Computed values

Calculations on an O atom (bonded to 3 In and 1 Ga; 2.99 Å from the defect) at interstitial H (charge +1; as a hydroxyl; nearest metals Zn at 2.5 Å, In at 2.6 Å, Zn at 2.6 Å, In at 2.8 Å and In at 3.0 Å) in InGaZnO₄ (amorphous, low density, 4.75 g/cm³) with r²SCAN (remark: such values missed their lab check; a learned potential made the glass) yield a C_Q (e²qQ/h) of ¹⁷O of -4.11 MHz and an electric field gradient asymmetry parameter of 0.12.
With r²SCAN, we obtain for an O atom (bonded to 2 In and 2 Zn; 3.01 Å from the defect) at interstitial H (charge -1; as H on metal; nearest metals Zn at 1.6 Å, In at 2.0 Å, Zn at 2.8 Å, Zn at 3.5 Å and Zn at 3.6 Å) in amorphous In-Ga-Zn-O (In:Ga:Zn = 2:1:2) (remark: such values missed their lab check; a learned potential made the glass; usually not the lowest form at this charge) a C_Q (e²qQ/h) of ¹⁷O of 2.97 MHz and an electric field gradient asymmetry parameter of 0.47.
Calculations on an O atom (bonded to 4 In; 2.78 Å from the defect) at an O vacancy holding one H (charge +1; as H on metal; the missing O was bonded to 3 In; nearest metals In at 1.9 Å, In at 2.0 Å, In at 2.9 Å, In at 3.6 Å and In at 3.7 Å) in amorphous-phase In₂O₃ with HSE06 on r2SCAN geometries (remark: such values missed their lab check; a learned potential made the glass) yield a C_Q (e²qQ/h) of ¹⁷O of 2.90 MHz.
With r²SCAN, we obtain for an O atom (bonded to 1 In and 3 Zn; to 2 In and 2 Zn without the defect; 3.82 Å from the defect) at interstitial H (charge -1; as a hydroxyl; nearest metals Zn at 2.5 Å, Zn at 2.6 Å, Zn at 2.7 Å, In at 2.8 Å and Zn at 3.0 Å) in amorphous In-Zn oxide (In:Zn = 1:1) (remark: such values missed their lab check; a learned potential made the glass; it may ionize in a larger cell; metals trap two of the electrons, and in HSE06 such forms are almost never as stable as charge +1; includes a lasting rearrangement of the glass) a C_Q (e²qQ/h) of ¹⁷O of -2.96 MHz and an electric field gradient asymmetry parameter of 0.84.
With LAK on r2SCAN geometries, we obtain for an O atom (bonded to 4 In at 2.16 to 2.39 Å) in amorphous In-Ga-Zn oxide (In:Ga:Zn = 4:2:3) (defect-free, quenched sample 6) (remark: such values missed their lab check; a learned potential made the glass) a C_Q (e²qQ/h) of ¹⁷O of 2.04 MHz.
With r²SCAN, we obtain for an O atom (bonded to 1 In, 2 Ga and 1 Zn at 1.90 to 2.24 Å) in amorphous In-Ga-Zn-O (In:Ga:Zn = 1:3:2) (defect-free, quenched sample 2) (remark: such values missed their lab check; a learned potential made the glass; the sign means little, as η is near 1) a C_Q (e²qQ/h) of ¹⁷O of -2.30 MHz and an electric field gradient asymmetry parameter of 0.91.
With r2SCAN with semicore states, we obtain for an O atom (bonded to 2 In and 1 Ga at 1.85 to 2.11 Å) in amorphous In-Ga-Zn-O (In:Ga:Zn = 1:2:1) (defect-free, quenched sample 1) (remark: such values missed their lab check; a learned potential made the glass) a C_Q (e²qQ/h) of ¹⁷O of -4.26 MHz.
Calculations on an O atom (of a hydroxyl; neighbours Ga at 2.15 Å (which has 5 O), In at 2.16 Å (5 O); H at 0.967 Å; 0.97 Å from the defect) at interstitial H (charge +1; as a hydroxyl; nearest metals Ga at 2.6 Å, In at 2.6 Å, In at 2.6 Å, In at 3.0 Å and Zn at 3.2 Å) in amorphous In-Ga-Zn oxide (In:Ga:Zn = 3:1:1) with LAK on r2SCAN geometries (remark: such values missed their lab check; a learned potential made the glass) yield a C_Q (e²qQ/h) of ¹⁷O of -7.05 MHz and an electric field gradient asymmetry parameter of 0.42.